Calculated properties

DFT-LDA predicts that Nb7Au (Im-3m, #229) has a mixing energy relative to Nb and Au in the Im-3m structure of -71.45 meV/atom, a polycrystalline Poisson's ratio ν (Hill average) of 0.336, an isotropic aggregate V_P of 5.404 km/s, a speed of sound (shear waves, polycrystal) of 2.686 km/s and a Debye temperature Θ_D from the average sound velocity of 349.8 K.
DFT (PBEsol) predicts that B2 YZn (Pm-3m) has a DOS near E_F (about ±0.2 eV) of 1.141 states/eV per atom, an average Fermi velocity of 2.918 10⁵ m/s, a Drude ħω_p (rms average over x, y and z) of 4.166 eV and a bulk resistivity × MFP, directional mean of 10.08 10⁻¹⁶ Ω m².